* Ru$_4$Al$_3$B$_2$ (P4/mmm), neutral Va$_\text{B}$ center, 36-atom supercell: DFT-HSE06 N(E) within ~0.4 eV of E$_F$ 0.265 states/eV per atom
* tetragonal Au1 Co2 Te4 (I4_1/amd, tetragonal), bromine-on-tellurium substitution (BrTe), 1 out of 16: optB88-vdW N(E) within ~0.4 eV of E$_F$ 0.452 states/eV per atom
* Mo$_4$Cr$_3$ (I4/mmm), Fe$_\text{Cr}$ center (8-fold site), sublattice concentration 1/15: DFT-r2SCAN N(E) within ~0.4 eV of E$_F$ 0.724 states/eV per atom, degree of spin polarisation around E$_F$ 3.47 %, net spin magnetic moment per cell 2.723 μ_B, highest spin moment of any atom 2.607 μ_B
* Rh$_2$Ga$_5$ (P$\bar{1}$), neutral Va$_\text{Rh}$ center, 28-atom supercell: HISS N(E) within ~0.4 eV of E$_F$ 0.197 states/eV per atom
* Hf$_3$NbS$_8$ (P$\bar{3}$m1), Br$_\text{S}$ center (site 3 of 4), sublattice concentration 1/24: DFT-r2SCAN N(E) within ~0.4 eV of E$_F$ 0.310 states/eV per atom
* A15 Nb$_3$Sn (Pm$\bar{3}$n), Cr$_\text{Nb}$ center, sublattice concentration 1/24: DFT-r2SCAN N(E) within ~0.4 eV of E$_F$ 0.989 states/eV per atom, degree of spin polarisation around E$_F$ -10.33 %, net spin magnetic moment per cell 4.359 μ_B, highest spin moment of any atom 2.808 μ_B
* Co$_4$InO$_8$ (F$\bar{4}$3m), Rh$_\text{Co}$ center, sublattice concentration 1/8: DFT-r2SCAN N(E) within ~0.4 eV of E$_F$ 0.651 states/eV per atom, degree of spin polarisation around E$_F$ -39.52 %, net spin magnetic moment per cell 1.998 μ_B, highest spin moment of any atom 0.254 μ_B
* PdSe (P4$_2$/m): DFT-r2SCAN N(E) within ~0.4 eV of E$_F$ 0.304 states/eV per atom
* V$_4$MoCr$_3$ (Pmmm), Fe$_\text{Cr}$ center (14-fold site), sublattice concentration 1/12: DFT-PBEsol N(E) within ~0.4 eV of E$_F$ 0.860 states/eV per atom
* hcp Co, Be$_\text{Co}$ center, sublattice concentration 1/36: DFT-r2SCAN N(E) within ~0.4 eV of E$_F$ 0.840 states/eV per atom, degree of spin polarisation around E$_F$ -66.00 %, highest spin moment of any atom 1.843 μ_B
* ordered Fe$_3$Al$_{0.25}$Ga$_{0.75}$ (Imm2): DFT-PBEsol N(E) within ~0.4 eV of E$_F$ 0.847 states/eV per atom, degree of spin polarisation around E$_F$ -6.61 %, highest spin moment of any atom 2.159 μ_B, mixing energy relative to Fe$_3$Ga and Fe$_3$Al in the P63/mmc structure 1.024 meV/atom
* PtZn7 (Fm-3m): DFT-PBEsol N(E) within ~0.4 eV of E$_F$ 0.242 states/eV per atom
* Nb$_2$W$_2$Se$_7$Te (P1): mTASK N(E) within ~0.4 eV of E$_F$ 0.389 states/eV per atom
* NiAgIn4 (P4/mmm), neutral Ag vacancy, 24-atom cell: DFT (LDA) N(E) within ~0.4 eV of E$_F$ 0.450 states/eV per atom
* Nb$_3$S$_4$ (P6$_3$/m), Al$_\text{Nb}$ center, sublattice concentration 1/12: DFT (LDA) N(E) within ~0.4 eV of E$_F$ 0.362 states/eV per atom
* Cr$_5$Ge$_3$C (P6$_3$/mcm): DFT-PBEsol N(E) within ~0.4 eV of E$_F$ 0.956 states/eV per atom, degree of spin polarisation around E$_F$ -0.22 %, shear modulus (VRH average) 109.3 GPa, Young's modulus (Voigt–Reuss–Hill average) 277.8 GPa, elastic stiffness coefficient c$_{11}$ 361.8 GPa, elastic stiffness coefficient c$_{12}$ 143.1 GPa
* Mg$_4$In$_2$N (I4$_1$/amd): SCAN+rVV10 N(E) within ~0.4 eV of E$_F$ 0.163 states/eV per atom
* Cu3AsSe4 (P-43m), P substituting for Se, 6.25% P: DFT-r2SCAN N(E) within ~0.4 eV of E$_F$ 0.450 states/eV per atom
* Nb4Ru8LiIn3 (Pm-3m): DFT-r2SCAN N(E) within ~0.4 eV of E$_F$ 0.556 states/eV per atom, mixing energy relative to NbRu$_2$Li and NbRu$_2$In in the Fm$\bar{3}$m structure 16.24 meV/atom
* La2Pt8Cu2Al3Ga (Pm): DFT-PBEsol N(E) within ~0.4 eV of E$_F$ 0.419 states/eV per atom, mixing energy relative to LaPt$_4$CuAl$_2$ and LaPt$_4$CuGa$_2$ in the R$\bar{3}$m structure -0.644 meV/atom
* Ge$_2$SbTe$_4$ (P$\bar{1}$), I$_\text{Te}$ center (5-fold site), sublattice concentration 1/20: OFR2 N(E) within ~0.4 eV of E$_F$ 0.338 states/eV per atom
* Ba4TeSI2 (Cmmm): DFT (LDA) N(E) within ~0.4 eV of E$_F$ 0.421 states/eV per atom
* UCo$_3$ (C2/m): DFT-r2SCAN N(E) within ~0.4 eV of E$_F$ 1.446 states/eV per atom
* Ti$_3$Pt$_2$Ga (P4/mmm), Ge$_\text{Ga}$ center, sublattice concentration 1/4: DFT-HSE06 N(E) within ~0.4 eV of E$_F$ 0.692 states/eV per atom
* Ni5AuInCo (Immm): DFT-PBEsol N(E) within ~0.4 eV of E$_F$ 1.184 states/eV per atom, degree of spin polarisation around E$_F$ -53.21 %, highest spin moment of any atom 1.850 μ_B, mixing energy relative to Ni$_5$AuIn$_2$ and Ni$_5$AuCo$_2$ in the I4/mmm structure 55.01 meV/atom
* TaMo$_3$ (P4/mmm), W$_\text{Mo}$ center (site 1 of 4), sublattice concentration 1/24: HSE12s N(E) within ~0.4 eV of E$_F$ 0.412 states/eV per atom
* Sc3RhPt3 (R-3), Pd substituting for Rh (14-fold site), 1 in 4: r2SCAN+rVV10 N(E) within ~0.4 eV of E$_F$ 0.469 states/eV per atom
* Ti$_2$TaRu$_4$Al (P4/mmm), Pd$_\text{Ru}$ center, sublattice concentration 1/16: r2SCAN+rVV10 N(E) within ~0.4 eV of E$_F$ 0.297 states/eV per atom
* Ta5Pd2 (I4/mmm): optPBE-vdW N(E) within ~0.4 eV of E$_F$ 0.877 states/eV per atom
* NbRu$_3$Al$_2$ (P4/mmm), Ga$_\text{Al}$ center, sublattice concentration 1/8: DFT-r2SCAN N(E) within ~0.4 eV of E$_F$ 0.408 states/eV per atom
* osbornite (TiN): TASK N(E) within ~0.4 eV of E$_F$ 0.390 states/eV per atom
* HfTiSSe3 (P3m1), As substituting for Se (site 6 of 6), 1 in 18: mBEEF N(E) within ~0.4 eV of E$_F$ 0.279 states/eV per atom